Simulation summary

Formula, Space group, Case, Method, Remark, Surface energy per unit area [J/m²]
(113)-oriented tetragonal ordered MgTe₀.₅Se₀.₅ surface, P4̄m2, -, r²SCAN, -, 0.55
(101)-oriented monoclinic Ho₅S₇ surface, C2/m, -, r²SCAN, -, 0.73
Sc2Si, Pnma, (100) surface, r²SCAN+rVV10, -, 1.69
(101)-oriented tetragonal GeMoO₄ surface, I4₁md, -, r²SCAN, -, 0.92
(111)-oriented orthorhombic MoCr₃ surface, Cmcm, without spin polarization, LDA, -, 3.60
(101)-oriented orthorhombic CaPd₂Si surface, Pnma, -, r²SCAN, -, 1.11
(213̄1)-oriented CaCu5-type LaNi₅ surface, -, -, r²SCAN, -, 1.88
(021)-oriented orthorhombic Ir₂InB₂ surface, Cmmm, -, r²SCAN, perhaps lowered by a distortion, 0.04
(001)-oriented orthorhombic RbGe₃As₃ surface, Pnma, -, r²SCAN+rVV10, -, 0.37
(111)-oriented cubic La₃YO surface, Pm3̄m, -, r²SCAN+rVV10, -, 1.07
(001)-oriented monoclinic ordered KSb₀.₅As₀.₅ surface, P2₁/c, -, r²SCAN+rVV10, -, 0.28
(011)-oriented orthorhombic CaRh₂Si surface, Pnma, -, r²SCAN, -, 1.27
GaTa3O9, Pmc21, (210) surface, r²SCAN, perhaps lowered by a distortion, 0.75
(112̄6)-oriented rhombohedral La₄Ti₃O₁₂ surface, R3̄, -, r²SCAN, -, 1.14
(112)-oriented tetragonal Ca₅GeSi₂ surface, I4/mcm, -, GGA-PBEsol, -, 0.78
(010)-oriented orthorhombic Th₃Au surface, Cmcm, -, r²SCAN+rVV10, -, 1.25
(001)-oriented tetragonal HgBeS₂ surface, I4̄2d, -, r²SCAN, -, 0.56
(105)-oriented orthorhombic LuZr₂N₃ surface, Immm, -, r²SCAN, -, 1.93
LaCO, C2/m, (11-1) surface, r²SCAN+rVV10, -, 0.76
(101)-oriented orthorhombic TlHClF surface, Ima2, -, r²SCAN+rVV10, -, 0.33
(130)-oriented orthorhombic HoAlGe surface, Cmcm, -, r²SCAN+rVV10, -, 1.19
(012)-oriented orthorhombic BaMg₁₀Ag₂ surface, Fmmm, -, r²SCAN, -, 0.78
(111)-oriented orthorhombic Li₂BaSi surface, Pmmn, -, r²SCAN, -, 0.57
(031)-oriented orthorhombic Ni₅ZnAl₂ surface, Pbam, without spin polarization, r²SCAN+rVV10, -, 2.47